Simulation summary

r2SCAN+rVV10 predicts that a loss peak (mostly the O-H stretch of hydrogen-bonded OH bonded to Si) in the infrared difference spectrum (after less before, reacting groups only, field normal to the surface, 20 cm-1 line width) of the step O-HfCl3* + glycol → O-HfCl2(OCH2CH2OH)* + HCl (earlier: HfCl4 binds at O-H and loses Cl as HCl) on α-cristobalite SiO2(101) with 4.9 single silanols per nm² (1.6 nm² cell) (remark: not checked against measurements; the product may have lower forms) has an infrared intensity lost (per cell, as that of one line of the same height) of 110 km/mol.
r2SCAN+rVV10 predicts that a loss peak (mostly the Si-H stretch of SiH2 bonded to N and O; the lower in wavenumber of 2 such) in the infrared difference spectrum (after less before, reacting groups only, field normal to the surface, 20 cm-1 line width) of the step O-H* + O-SiH2(NHtBu)* → (O)2SiH2* + tBuNH2 (earlier: SiH2(NHtBu)2 binds at O-H and loses NHtBu as tBuNH2) on amorphous InGaZnO4 with a surface OH density of 6.9 nm⁻² (lateral cell size 1.2 nm²) (remark: not checked against measurements; one small patch, and a learned potential made the glass; the product may have lower forms) has an infrared intensity lost (per cell, as that of one line of the same height) of 34 km/mol.
r2SCAN+rVV10 predicts that a loss peak (mostly the O-H stretch of hydrogen-bonded OH bonded to two Hf) in the infrared difference spectrum (after less before, reacting groups only, field normal to the surface, 20 cm-1 line width) of the step O-H* + HfCl4 → O-HfCl3* + HCl on amorphous HfO2 with 6.7 OH per nm² (1.2 nm² cell) (remark: not checked against measurements; one small patch, and a learned potential made the glass; the product may have lower forms) has an infrared intensity lost (per cell, as that of one line of the same height) of 9.8 km/mol.
r2SCAN+rVV10 gives a loss peak (mostly the C-H stretch of CH3 bonded to N; the lower in wavenumber of 2 such) in the infrared difference spectrum (after less before, reacting groups only, field normal to the surface, 20 cm-1 line width) of the step NMe2* → NMe* + CH3* (earlier: NMe2 is adsorbed alone) on bare Mo(110) (1.1 nm² cell) (remark: not checked against measurements; the product may have lower forms) an infrared intensity lost (per cell, as that of one line of the same height) of 12 km/mol.
r2SCAN+rVV10 predicts that a loss peak (mostly the O-H stretch of weakly hydrogen-bonded OH bonded to three La; the lower in wavenumber of 2 such) in the infrared difference spectrum (after less before, reacting groups only, field normal to the surface, 20 cm-1 line width) of the step O-HfCl3* + H2O → O-HfCl2(OH)* + HCl (earlier: HfCl4 binds at O-H and loses Cl as HCl) on hydroxylated h-La2O3(0001) (10.0 OH nm⁻²) (lateral cell size 1.2 nm²) (remark: not checked against measurements; one of several forms of this termination; the product may have lower forms) has an infrared intensity lost (per cell, as that of one line of the same height) of 26 km/mol.
r2SCAN+rVV10 predicts that a loss peak (mostly the bend of OH bonded to three Al) in the infrared difference spectrum (after less before, reacting groups only, field normal to the surface, 20 cm-1 line width) of the step O-H* + HfCl4 → O-HfCl3* + HCl on OH-terminated α-Al2O3(1-102) with 4.1 terminal OH nm⁻² and 4.1 bridging OH nm⁻² (lateral cell size 1.2 nm²) (remark: not checked against measurements; the product may have lower forms) has an infrared intensity lost (per cell, as that of one line of the same height) of 42 km/mol.